We ran r²SCAN+U on Ti2VO5 in Cmcm and found that its net magnetic moment μ is 0.4 μB per atom.

When CsKC2 in Pnma is calculated with r²SCAN with spin–orbit coupling, the magnitude of the valence-band spin splitting is 0.00 meV, the valence-band spin-splitting strength α_v is 0.00 eV Å, the spin-splitting energy ΔE (CB) is 0.00 meV and the CB spin-splitting coefficient α is 0.00 eV Å.

When La4YC10 in Fmmm, #69 is calculated with r2SCAN, the 5d orbital population per La atom (occupied states) is 1.7, the centroid of the occupied La 5d PDOS (E_F = 0) is -3.74 eV, the 4f orbital population per La atom (occupied states) is 0.2, the centroid of the occupied La 4f PDOS (E_F = 0) is -2.76 eV, the 4d orbital population per Y atom (occupied states) is 1.6 and the centroid of the occupied Y 4d PDOS (E_F = 0) is -3.74 eV.

We ran r2SCAN on IrPd12Pt3 in P4/mmm and found that its Ir 5d projected DOS at the Fermi level (states/eV per Ir atom) is 2.42, its Pd 4d projected DOS at the Fermi level (states/eV per Pd atom) is 1.34 and its Pt 5d projected DOS at the Fermi level (states/eV per Pt atom) is 1.56.

When La2NiRu3 in R-3m, #166 is calculated with r2SCAN, the bulk modulus B is 141 GPa.

When C13H13NO5 in Pc is calculated with r²SCAN+rVV10, the formation energy per atom is -0.4 eV atom⁻¹.

When RuIrO4 in Cmmm is calculated with r2SCAN, the size of the spin moment per ruthenium atom with spin-orbit interaction included is 0.52 μ_B.

When BaSrPtGe in R3m, #160 is calculated with HSE06, the calculated band gap is 0.0 eV.

We ran r2SCAN on YMgAu in P-62m, #189 and found that its ε_2 at 0.5 eV excluding the intraband (Drude) term is 74, its ε_2 at 0.75 eV excluding the intraband (Drude) term is 49, its ε_2 at 1 eV excluding the intraband (Drude) term is 25, its ε_2 at 1.25 eV excluding the intraband (Drude) term is 24, its ε_2 at 1.5 eV excluding the intraband (Drude) term is 18 and its ε_2 at 2 eV excluding the intraband (Drude) term is 19.

When Li4TaO4 in I4/m is calculated with r2SCAN, the stiffness coefficient c16 is -9.2 GPa.

We ran r²SCAN+rVV10 on K3Y2PaS6 in C2/m, #12 and found that its net magnetic moment μ is 0.0 μB per atom.

We ran r2SCAN on HfFeRhSn in F-43m, #216 and found that its ε_2 at 0.5 eV excluding the intraband (Drude) term is 55, its ε_2 at 0.75 eV excluding the intraband (Drude) term is 32, its ε_2 at 1 eV excluding the intraband (Drude) term is 26, its ε_2 at 1.25 eV excluding the intraband (Drude) term is 19, its ε_2 at 1.5 eV excluding the intraband (Drude) term is 19 and its ε_2 at 2 eV excluding the intraband (Drude) term is 11.

When Li6BiP in R-3m, #166 is calculated with r²SCAN shifted to the HSE06 gap, the n_o(589 nm) is 3.36 and the refractive index along the c axis at 589 nm is 3.38.

When RuIr5B4 in C2/m, #12 is calculated with r2SCAN, the density of states at the Fermi energy including spin-orbit interaction is 0.30 per eV per atom and the cohesive energy including spin-orbit coupling is 6.53 eV atom⁻¹.

When Mn3Pd2Au4 in P-1 is calculated with r2SCAN, the formation energy per atom is -0.3 eV atom⁻¹.

When UIrPt4 in F-43m, #216 is calculated with r2SCAN, the optical reflectivity R at 450 nm is 62 %, the optical reflectivity R at 550 nm is 65 %, the optical reflectivity R at 633 nm is 64 % and the optical reflectivity R at 650 nm is 64 %.

We ran r2SCAN on SrPtAg in P21/c, #14 and found that its average Bader volume per Sr atom is 19.0 Å^3, its average Bader volume per Pt atom is 27.7 Å^3 and its average Bader volume per Ag atom is 24.2 Å^3.

We ran r2SCAN on CoNi5Pt2 in I4/mmm, #139 and found that its density of states at the Fermi energy including spin-orbit interaction is 1.04 per eV per atom and its cohesive energy including spin-orbit coupling is 4.75 eV atom⁻¹.

When Cu5Au in Cm is calculated with r2SCAN, the shortest Cu–Cu bond length is 2.45 Å and the nearest-neighbour bond length d(Cu–Au) is 2.62 Å.

When wurtzite mercury sulfide is calculated with r²SCAN+rVV10, the density of states at the Fermi level is 0.003 per eV per atom.

When MnAu5Zn4 in P4/mmm, #123 is calculated with r2SCAN, the mean atomic volume is 16 Å^3/atom.

When HfPtCuAl in F-43m is calculated with r2SCAN, the density of states at the Fermi energy including spin-orbit interaction is 0.32 per eV per atom and the cohesive energy including spin-orbit coupling is 5.45 eV atom⁻¹.

We ran r²SCAN+U on K2MgPuCl6 in P21/c, #14 and found that its mean atomic volume is 28 Å^3/atom.

When Mn3OF8 in Cc is calculated with HSE06, the calculated band gap is 2.4 eV.

When RbAgPdF5 in Imma, #74 is calculated with r2SCAN, the mean net atomic charge of Rb from Bader analysis is 0.93 e, the mean net atomic charge of Ag from Bader analysis is 1.15 e, the mean net atomic charge of Pd from Bader analysis is 1.22 e and the mean net atomic charge of F from Bader analysis is -0.66 e.

When C14H28CoNa2O20 in P-1 is calculated with r²SCAN+U+rVV10, the stiffness coefficient c44 is 16.0 GPa, the stiffness coefficient c55 is 15.5 GPa, the stiffness coefficient c66 is 9.5 GPa, the stiffness coefficient c14 is -1.7 GPa, the stiffness coefficient c15 is -2.2 GPa and the stiffness coefficient c16 is 3.7 GPa.

When Ga2SbS4 in I4/m is calculated with r²SCAN+rVV10, the electron effective mass m_n* (density of states) is 9.3 m₀, the conduction-band effective DOS at 300 K is 7.1e+20 per cm³, the energy separation to the next conduction band of the same spin is 0.00 eV, the hole effective mass is 3.0 m₀, the DOS effective mass m*_DOS (holes) is 5.2 m₀ and the N_V (300 K) is 3e+20 per cm³.

When C11H13BrO in P21, #4 is calculated with r²SCAN+rVV10, the b-axis electron effective mass is 1.6 m₀, the electron effective mass along a direction 8° from [001] is 9.2 m₀ and the electron effective mass m* along a direction tilted 8° from the reciprocal axis a* is 27 m₀.

When CaLaMgZn in F-43m, #216 is calculated with r2SCAN, the mean atomic volume is 28 Å^3/atom.

When Ni5Ga2Al in Cmmm is calculated with r2SCAN, the ω_p is 4.23 eV, the Fermi velocity v_F (rms) is 4.21 ×10⁵ m/s, the interconnect figure of merit ρλ is 12.6 ×10⁻¹⁶ Ω m², the smallest principal plasma frequency is 3.41 eV, the ħω_p (max) is 4.80 eV and the figure of merit ρλ along the optimal transport axis is 10.3 ×10⁻¹⁶ Ω m².

We ran r2SCAN on BaCuScS3 in Cmcm, #63 and found that its band gap pressure coefficient is -12.4 meV/GPa, its calculated hydrostatic deformation potential of the gap (dE_g/dlnV) is 0.80 eV, its calculated derivative of the smallest direct gap with respect to ln V is 0.07 eV and its incompressibility K is 64.7 GPa.

We ran r²SCAN+rVV10 on MnTa2Se5 in Cmcm, #63 and found that its mean atomic volume is 23 Å^3/atom.